Compound; Space group; Method; Cohesive energy density (CED) from diffusion quantum Monte Carlo [eV/Å³]
itsiite (CaBa2Si4B2O14); -; derived from r2SCAN and from diffusion Monte Carlo on cohesion (with LDA's fixed nodes); 0.485
8H-silicon carbide; P63mc; derived from r2SCAN and from diffusion Monte Carlo on cohesion (with LDA's fixed nodes); 0.629